First-principles data

amorphous InGaZnO4, O atom (bonded to 2 In and 1 Zn; 2.92 Å from the defect) at an O vacancy holding one H (charge +1; as H on metal; the missing O was bonded to 1 Ga and 3 Zn; nearest metals Zn at 1.8 Å, Zn at 1.9 Å, Zn at 2.6 Å, Ga at 3.0 Å and In at 3.4 Å) / DFT (r2SCAN) (remark: such values missed their lab check; a learned potential made the glass) / quadrupole coupling C_Q of ¹⁷O: 5.85 MHz / field-gradient asymmetry η: 0.34